Calculated properties

Within r2SCAN+rVV10, a film of trinickel boride (010) on boron suboxide (10-11) (remark: this method failed a lab check: work of separation) is found to have a work of separation (WoS) of 4.03 J m-2.
a film of magnesium fluoride (110) on cadmium germanium arsenide (101) was studied in r2SCAN+rVV10, where its work of separation (WoS) equals 0.387 J m-2, its d_min (film–substrate) equals 2.39 Å and its interface dipole equals -0.0190 eV.
a film of strontium chloride (111) on rhombohedral alumina(0001) was studied in r2SCAN+rVV10, where its work of separation (WoS) equals 0.765 J m-2, its d_min (film–substrate) equals 2.33 Å and its interface dipole equals -0.557 eV.
P3221 SiO2(10-10) on R-3c GaF3(01-12) was studied in r2SCAN+rVV10, where its work of separation (WoS) equals 3.01 J m-2, its d_min (film–substrate) equals 1.65 Å and its interface dipole equals 1.12 eV.